Calculations on SiClN(CH3)2(a) → SiN(CH3)2(a) + Cl(a) on the Si-terminated (112) face of the tetragonal polymorph of MoSi2 with optB88-vdW//rev-vdW-DF2 (remark: the same calculation in rev-vdW-DF2 missed its lab check) yield a transition-state energy relative to the adsorbed reactant of 0.46 eV. Calculations on Pd on Si's site in alpha-quartz SiO2 in P3221 (net spin 0 μB at charge -2 and 1 μB at charge -3) with hybrid DFT (HSE06) (remark: a lower electronic state was found; an unsure charge correction; one vibration describes it poorly; a lower state was found; such barriers missed their lab check, and real ones can be far lower) yield a classical barrier to electron trapping by the defect in charge state -2, from configuration-coordinate curves of 0.99 eV and a Marcus electron-capture barrier, q = -2 of 0.50 eV. With hybrid DFT (HSE06), we obtain for the N_O defect in a-In-Zn-O (In/Zn = 5/1) (O site, original bond lengths 1.93 Å (Zn), 2.10 Å (In), 2.14 Å (In)) (remark: a learned potential made the glass; not checked against measurements, and a related check on crystals missed; a single hole may be bound too weakly; one site in one model) an effective U of the defect of -0.23 eV. With r2SCAN on r2SCAN+rVV10 geometries, we obtain for a C atom (bonded to O and Ru, and to 3 Mo of the surface; one of 3 alike) of intact adsorbed tricarbonyl(2,3-dimethylbutadiene)ruthenium on bare Mo(110) (coverage 0.89 per nm²) (remark: at best metastable, as a reacted form is lower) a Bader charge on C in the ground state of -0.09 e, a Q_Bader of C (final state, incl. core-hole charge) of -0.64 e, a Bader electrons gained by the adsorbate upon core-hole creation (overestimates the charge transfer) of 1.03 and a range of initial-state C 1s core-level shifts among like atoms (max − min) of 0.16 eV. Calculations on Co incorporated on the Si sublattice (Co_Si) in 4H-SiC (4H polytype, Si(h) site, q = +1, no phonon-carrier scattering, defect concentration 1×10²⁰ cm⁻³, directionally averaged) with r2SCAN + T-matrix and Boltzmann transport (remark: this method missed its lab check on dopants that give free carriers; the defect's scattering is probably a little low) yield a κ_lat(200 K) of 426 W/(m·K), a κ_lat(400 K) of 164 W/(m·K) and a κ_lat(600 K) of 108 W/(m·K). Calculations on TiO2 (rutile phase, 8-f.u. supercell, 1 Ti replaced with Ge) (unstressed) with DFT-PBEsol (remark: not checked against measurements) yield a reaction energy for formation from 0.875 TiO2 (rutile) + 0.125 GeO2 (rutile) of 26.8 meV per formula unit. Calculations on the gas-phase insertion pathway from MoO2I2 + SiH2 to MoO2(SiH2I)I with collision theory for hard spheres 5 Å across (remark: not checked against measurements; no saddle was found, and the real rate may be far lower; one step's saddle wasn't found in DFT; may be far slower at low pressure) yield a log10 of an upper limit on the rate constant (cm³ molecule⁻¹ s⁻¹) at 100 °C in the high-pressure limit of -9.4, a log10 of an upper limit on the rate constant (cm³ molecule⁻¹ s⁻¹) at 200 °C in the high-pressure limit of -9.3, a log10 of an upper limit on the rate constant (cm³ molecule⁻¹ s⁻¹) at 300 °C in the high-pressure limit of -9.3 and a log10 of an upper limit on the rate constant (cm³ molecule⁻¹ s⁻¹) at 400 °C in the high-pressure limit of -9.3. Calculations on the reaction CoH(PF3)4* + H* → Co(PF3)4* + H2* on Co/Si-terminated CoSi(100) with harmonic transition-state theory on r2SCAN+rVV10//rev-vdW-DF2 (remark: the same calculation in rev-vdW-DF2 missed its lab check on barriers; the slab's lower magnetic state isn't used) yield a log10 of the site-normalized forward rate constant in s⁻¹ at unit coverages, 200 °C of 8.8, a log10 of the site-normalized forward rate constant in s⁻¹ at unit coverages, 300 °C of 9.6, a log10 of the site-normalized forward rate constant in s⁻¹ at unit coverages, 400 °C of 10.3 and a log10 of the reverse rate coefficient in s⁻¹ per surface site at 300 °C, for unit coverages of the reacting species of 6.3. With LDA on r2SCAN+rVV10 geometries, we obtain for an unsupported 5-cation-layer HfO2 (101) slab cleaved from the tetragonal P42/nmc phase (indexed in a 3.6 × 3.6 × 5.2 Å basis, double-sided HCl adsorption, 3 per side per 45 Å² cell) (remark: not checked against measurements; it may have no barrier to the lower form; only metastable) a γ_surf (mean of both faces, relative to the crystal and free HCl at 0 K) of -0.15 J m-2, an energy above the monoclinic bulk (space group P21/c), with HCl referenced to the free molecule at 0 K of 72.2 meV per cation and a mean HCl uptake energy per molecule, relative to the adsorbate-free film (negative if downhill) of -1.515 eV. Calculations on adsorbed PH3 on Ni–Si-terminated NiSi(010) (lattice constants ordered b < a < c) with rev-vdW-DF2 (remark: this method missed its lab check on binding energies) yield a ΔG_ads (harmonic approximation, 200 °C, 10 Pa) of 0.15 eV, a ΔG_ads (harmonic approximation, 300 °C, 10 Pa) of 0.38 eV and a ΔG_ads (harmonic approximation, 400 °C, 10 Pa) of 0.60 eV. Calculations on the gas-phase ion-pair formation e⁻ + InMe(iPr) → InMe⁻ + iPr⁺ + e⁻ with PBE0-D3(BJ)//ωB97X-D3(BJ) (remark: not checked against measurements) yield a thermochemical onset at 0 K of 7.85 eV. With RPBE ΔSCF on r2SCAN+rVV10 geometries, we obtain for a Mo atom (bonded to 2 O and 2 Cl, and to Ru of the surface) of intact adsorbed MoO2Cl2 on bare Ru(0001) (coverage 0.99 per nm²) (remark: not checked against measurements; partly dissociated, with a bond stretched by over 18%; at best metastable, as a reacted form is lower; less sure for a transition metal in a compound) a ΔBE(Mo 3d5/2) vs. Mo bonded to 2 O and 2 Cl in MoO2Cl2(g) after adding Φ of the adsorbate-free surface of -5.36 eV. With DFT (r2SCAN), we obtain for an O atom (bonded to 4 In at 2.13 to 2.28 Å) in amorphous 2:3:1 indium-gallium-zinc oxide (quenched sample no. 2, free of defects) (remark: such values missed their lab check; a learned potential made the glass) a ¹⁷O quadrupolar coupling constant C_Q of 4.12 MHz and a η (EFG) of 0.17. Calculations on the reaction Ti(CH3)2Cp2* → Ti(cyclo[CCHCHCHCH])(CH3)2(Cp)* + H* on Si-terminated TiSi(210) (axes b < c < a) with RPBE//rev-vdW-DF2 (remark: the reactant is unbound in this method, so this means little) yield a transition-state energy relative to the adsorbed reactant of 1.39 eV. Calculations on a C atom (in C4H11NSi; bonded to 3 H and C; C-C 1.52 Å) of reacted SiH3(NEt2) (split into C4H11NSi (on Al and Ru) and 2 × H (on Ru)) on bare RuAl(110) (coverage 1.00 per nm²) with r2SCAN on r2SCAN+rVV10 geometries (remark: other products may be lower) yield a Bader charge on C in the ground state of 0.01 e. With PBEsol + Boltzmann transport with a constant mean free path, we obtain for Ca2Cu in Pnma, no. 62 (after r2SCAN structural relaxation, unit cell with b < a < c) (remark: the same calculation in r2SCAN missed its lab check; without dispersion, so weakly bound layers or chains may lie too far apart) an ordinary Hall effect (OHE) coefficient in a weak a-axis magnetic field at 295 K (negative for electrons) of -0.278 ×10⁻¹⁰ m³/C, an ordinary Hall coefficient R_0 at 295 K in a weak field parallel to b (negative for electron-like carriers) of 1.20 ×10⁻¹⁰ m³/C, an ordinary Hall resistivity per unit field ρ_H/B at 295 K for weak B along c (negative for electron-like conduction) of 2.88 ×10⁻¹⁰ m³/C and a directionally averaged low-field Hall coefficient R_0 at T = 295 K of 1.26 ×10⁻¹⁰ m³/C.